According to r²SCAN on HSE06 geometries, the complex formed by a F-for-O substitution and a F-for-O substitution in polar orthorhombic HfO₂ (Pca2₁) (charge +1, spin 1/2, on the O site with 3 Hf at a mean 2.10 Å and the O site with 3 Hf at a mean 2.10 Å, about C1 symmetry, nucleus: Hf with 7 O at 2.05 to 2.23 Å, 3.34 Å from the atom with the most spin) (remark: this charge is never the stable one; the electron may be partly the host's own) has a net spin on the atom (in its Voronoi cell) of 0.020 electrons.

At the PBEsol on HSE06 geometries level, Ta on Zr's site next to interstitial H in monoclinic ZrO2 (P21/c) (charge +1, spin 1/2, about C1 symmetry, nucleus: Ta with 7 O at 2.06 to 2.20 Å and 1 H at 2.36 Å, part of the defect and with the most spin) (remark: this charge is never the stable one) shows a net spin on the atom (in its Voronoi cell) of 0.505 electrons.

At the HSE06 level, the complex formed by a Ta-for-Sn substitution and a Zn-for-Sn substitution in rutile SnO₂ (charge 0, spin 1/2, about Cs symmetry, nucleus: Sn with 6 O at 2.03 to 2.09 Å, 4.82 Å from the atom with the most spin, mean of 2 alike) shows a net spin on the atom (in its Voronoi cell) of 0.000 electrons.

At the r²SCAN on HSE06 geometries level, the complex formed by an Al-for-La substitution and an Y-for-La substitution in hexagonal La₂O₃ (P-3m1) (charge +1, spin 1/2, about C1 symmetry, nucleus: La with 7 O at 2.35 to 2.69 Å, 2.6 Å from the atom with the most spin) (remark: a lower, rearranged state exists) shows a net spin on the atom (in its Voronoi cell) of -0.004 electrons.

At the HSE06 level, the complex formed by a Ti-for-Si substitution and F in an interstitial position in 4H-SiC (4H polytype, charge 0, spin 1/2, on the quasi-cubic site of Si, about Cs symmetry, nucleus: Ti with 1 F at 1.87 Å, 4 C at 1.99 to 2.20 Å and 3 Si at 2.53 to 2.58 Å, part of the defect and with the most spin) (remark: this charge is never the stable one) shows a net spin on the atom (in its Voronoi cell) of 0.664 electrons, a net s spin on the atom (in its PAW sphere) of 0.005 electrons, a net p spin on the atom (in its PAW sphere) of 0.009 electrons and a net d spin on the atom (in its PAW sphere) of 0.623 electrons.

At the r²SCAN on HSE06 geometries level, Bi on Si's site next to Te on Si's site in diamond cubic Si (Fd-3m) (charge 0, spin 1/2, about C3v symmetry, nucleus: Si with 4 Si at 2.36 Å, 4.48 Å from the atom with the most spin, mean of 3 alike, the higher in isotropic coupling's size of 2 such) (remark: probably depends on the cell's size) shows a net spin on the atom (in its Voronoi cell) of 0.002 electrons.

According to DD-PBE0 on HSE06 geometries, Pt on Si's site in zinc-blende SiGe (F-43m) (an ordered alloy, charge +1, spin 1/2, about C3v symmetry, nucleus: Si with 4 Ge at 2.39 to 2.41 Å, 4.02 Å from the atom with the most spin, mean of 3 alike) (remark: sensitive to the k-mesh) has a net spin on the atom (in its Voronoi cell) of 0.038 electrons.

According to DD-PBE0 on HSE06 geometries, the complex formed by a La-for-Al substitution and an Y-for-Al substitution in corundum (Al₂O₃) (charge +2, spin 1, about C1 symmetry, nucleus: Y with 9 O at 2.03 to 2.83 Å, part of the defect, 6.12 Å from the atom with the most spin) has a net spin on the atom (in its Voronoi cell) of -0.007 electrons.

According to PBEsol on HSE06 geometries, F on O's site next to F on O's site in cubic Y2O3 (Ia-3) (charge -1, spin 1/2, about C1 symmetry, nucleus: F with 4 Y at 2.33 to 2.42 Å, 1 F at 2.49 Å and 4 O at 2.58 to 2.65 Å, part of the defect, 4.5 Å from the atom with the most spin) has a net spin on the atom (in its Voronoi cell) of 0.000 electrons.

According to PBEsol on HSE06 geometries, the complex formed by a La-for-Zr substitution and H in an interstitial position in ZrHfO₄ (Pc) (polar orthorhombic phase, Hf and Zr in alternate (001) planes, charge +1, spin 1/2, about C1 symmetry, nucleus: Hf with 7 O at 2.01 to 2.28 Å, 4.01 Å from the atom with the most spin) (remark: a lower, rearranged state exists) has a net spin on the atom (in its Voronoi cell) of 0.007 electrons.